Simulation summary

Crystal	Space group	Theory	Remark	Electron effective mass [m_e]
Sc2YN3	C2/m	r²SCAN	doubtful	0.23